{"formula": "aqueous cleavage of the As-O bond of As(OH)2-OAs(OH)2 (a cluster model of the native oxide of a III-V compound of As) by HF", "case": "direct reaction in 1 M etchant without forming an adduct, 3 extra explicit solvent waters", "xc": "ωB97M-V/SMD//B3LYP-D4", "remark": "this method missed its lab check", "activation free energy at 25 °C (largest rise from the reactants or any earlier minimum) [kJ/mol]": 75.4, "log10 of the Eyring rate constant per bond (s⁻¹) at 25 °C and 1 M etchant": -0.4, "base-10 logarithm of the second-order rate constant per bond in L/(mol·s) from the Eyring equation at 25 °C and infinite dilution": -0.4}
{"formula": "Ge(100)-p(2×2) (clean, buckled dimers)", "case": "B atom (in B2H6; bonded to 4 H) of reacted B2H6 (rearranged), surface coverage 0.78 nm⁻²", "xc": "r2SCAN on r2SCAN+rVV10 geometries", "remark": "other products may be lower", "Bader charge on B in the ground state [e]": 1.74, "Bader charge on B in the core-hole state, including the charge of the hole [e]": -0.04, "extra electrons in the adsorbate's Bader volumes with the core hole relative to the ground state (overestimate of charge transfer)": 0.39}
{"formula": "diamond cubic silicon", "case": "Ga_Si-Li_i associate, charge 0, atom: Li with 1 Ga at 2.39 Å and 9 Si at 2.48 to 2.79 Å, part of the defect", "xc": "PBEsol ΔSCF on r2SCAN geometries", "remark": "such values missed their lab check, which had only other elements; one k-point can split like atoms by about 0.3 eV", "Li 1s core-level binding energy shift relative to interstitial Li in charge state +1 [eV]": -0.47}
{"formula": "hydroxylated m-HfO2(-111) with 2.3 terminal and 2.3 bridging OH groups per nm²", "case": "reaction OH* + CF3COOH → O2CCF3* + H2O (surface group's replacement), periodic surface cell, 1.31 nm²", "xc": "ωB97M-V//r2SCAN+rVV10", "remark": "not checked against measurements; a barrierless path may exist; a higher saddle may lie on the way; the saddle covers only a later part of the step; the saddle may be that of another motion", "Ea from the start of the path [eV]": -0.01, "ΔE‡ measured from the infinitely separated reactants [eV]": -1.90, "energy barrier of the reverse surface reaction, from adsorbed products [eV]": 0.31, "overall reaction barrier, maximum energy rise from any state to a subsequent state, including product desorption [eV]": 1.21}
{"formula": "amorphous SiO2 surface with an OH density of 4.1 nm⁻²", "case": "reaction O-H* + HfCp(NMe2)3 → O-Hf(C5H5)(NMe2)2* + HNMe2 (HfCp(NMe2)3 = (cyclopentadienyl)tris(dimethylamido)hafnium) at a full inhibitor layer of trimethoxy(propyl)silane (bound by Si(nPr)(OMe)3 + H* → SiC5H13O2* + CH4O; 2.8 per nm²), less one molecule per cell,, simulation cell cross-section 1.45 nm²", "xc": "rev-vdW-DF2//r2SCAN+rVV10", "remark": "not checked against measurements; from a constrained structure, not a true saddle; one patch of a glass that a learned potential made; the slab has a lower form; the top may be a constrained point on the way into the layer", "transition-state level, with the zero of energy at the separated reactants [eV]": 0.38, "ΔE‡ shift of the TS level by the inhibitor (inhibited − uninhibited, best site on each) [eV]": 1.84}
{"formula": "cleavage of the Si–O bond by NH3 in water for the Si(OH)2F-OSi(OH)3 cluster model of SiO2", "case": "plus 3 explicit H2O, etchant conc. 1 M, proceeding associatively", "xc": "ωB97M-V/C-PCM//B3LYP-D4", "remark": "this method missed its lab check; the change with temperature is unreliable", "log10 of the Eyring rate constant per bond (s⁻¹) at 80 °C and 1 M etchant": -2.7}
{"formula": "reaction Ru(PhEt)(chd)(g) + 10 H2(g) → Ru(s) + C6H6(g) + 8 CH4(g)", "case": "PhEt: ethylbenzene, chd: 1,3-cyclohexadiene", "xc": "ωB97M(2) with measured sublimation enthalpies", "remark": "the same calculation in ωB97M-V missed its lab check", "reaction enthalpy at 298 K [eV]": -7.22}
{"formula": "a single Cu adatom on monolayer h-BN", "xc": "r2SCAN+rVV10", "adatom–B bond length (shortest) at the lowest-barrier diffusion transition state [Å]": 2.27, "adatom height at the transition state of the easiest hop, relative to the clean surface's outermost atom [Å]": 2.20, "q_Bader at the saddle point of the easiest hop [e]": 0.03, "abs(ms) of the adatom from Hirshfeld partitioning, saddle point of the lowest-barrier hop [μB]": 0.79}
{"formula": "amorphous oxide of In and Zn in the atomic ratio 2:1", "case": "O atom (bonded to 2 In and 2 Zn; 2.62 Å from the defect) at interstitial H (charge -1; as H on metal; nearest metals In at 1.9 Å, In at 1.9 Å, In at 3.0 Å, In at 3.1 Å and In at 3.4 Å)", "xc": "LAK on r2SCAN geometries", "remark": "such values missed their lab check; a learned potential made the glass; the structure isn't a minimum in HSE06; usually not the lowest form at this charge", "nuclear quadrupole coupling constant C_Q of ¹⁷O [MHz]": -2.57}
{"formula": "bare RuAl(110)", "case": "surface Ru atom (bonded to H, 6 Al and 4 Ru, and to Al of the adsorbate; 0.1 Å above the adsorbate-free surface's top heavy atom) beside intact adsorbed AlHMe2, coverage 1.00 per nm²", "xc": "RPBE ΔSCF on r2SCAN+rVV10 geometries", "remark": "its lab check passed, but had no case like this; partly dissociated, with a bond stretched by over 18%; its calibration, in a metal, may not carry over; at best metastable, as a reacted form is lower", "Ru 3d5/2 binding energy (referenced to the Fermi level, calibrated to one measured line) [eV]": 278.98}
{"formula": "the gas-phase reaction SnCl3(NCO) → SnCl3 + NCO", "xc": "ωB97M-V//PBE0-D3(BJ)", "remark": "not checked against measurements", "bond dissociation enthalpy (BDE) at 298 K [kJ/mol]": 338.2, "reaction free energy at 298 K and 1 bar [kJ/mol]": 292, "reaction free energy at 500 K and 1 bar [kJ/mol]": 259, "reaction free energy at 700 K and 1 bar [kJ/mol]": 226}
{"formula": "free-standing defect-free h-BN monolayer with one Cu adatom, at 6% biaxial tensile strain", "case": "at the top of the penetration barrier", "xc": "r2SCAN+rVV10", "distance from the sheet's mid-plane [Å]": 0.92, "Bader effective charge of Cu, positive for electron loss [e]": 0.51, "Cu magnetic moment (Hirshfeld) [μB]": 0.25, "total magnetic moment [μB]": 1, "nearest-neighbour Cu–N distance [Å]": 1.85, "nearest-neighbour Cu–B distance [Å]": 1.90}
{"formula": "α-quartz germania", "case": "F_O defect, charge 0, spin 1/2, about C1 symmetry, nucleus: O with 2 Ge at 1.73 to 1.74 Å, 4.14 Å from the atom with the most spin", "xc": "HSE", "remark": "this charge is never the stable one", "¹⁷O A-tensor eigenvalue of smallest magnitude [MHz]": -2.95, "oxygen-17 hyperfine interaction tensor eigenvalue with the middle absolute value [MHz]": -3.07, "principal component of A(¹⁷O) with the largest absolute value [MHz]": -6.41, "core-polarization contribution to the ¹⁷O isotropic hyperfine coupling constant [MHz]": 0.81}
{"formula": "Al-terminated Al3Ti(110) with an adlayer of N atoms", "case": "cell cross-section 1.4 nm^2", "xc": "RPBE//rev-vdW-DF2", "remark": "not checked against measurements", "adlayer formation energy per adsorbate at 0.7/nm², with gas-phase N2 as the reference state [eV]": -0.84}
{"formula": "bare Mo(110)", "case": "reaction MoCl5 → MoCl4* + Cl* at a full inhibitor layer of 2,2,6,6-tetramethyl-3,5-heptanedione (enol) (bound by Hthd → C11H19O2* + ½ H2; 1.3 per nm²), 1.54 nm² cell", "xc": "optB88-vdW//r2SCAN+rVV10", "remark": "not checked against measurements; other bonds change too", "reaction energy to the adsorbed products, relative to the separated reactants [eV]": -6.61}
{"formula": "O vacancy with added 2 F near the interface of amorphous SiO2 on amorphous InGaZnO4 (model 2)", "case": "depth in a-SiO2 = 5.7 Å, relative to interface 2", "xc": "HISS", "remark": "one site in one model; not checked against measurements", "total detachment energy of 2 F to free atoms at unchanged charge state 0 [eV]": 12.02, "energy released on binding 2 free F atoms, for EF = E_VBM of amorphous InGaZnO4 [eV]": 5.87, "total binding energy with respect to 2 isolated F atoms (positive = stable), Fermi level at the middle of the a-InGaZnO4 band gap [eV]": 9.42, "−ΔE for the capture of 2 free F atoms, EF at the CBM of a-InGaZnO4 [eV]": 12.02}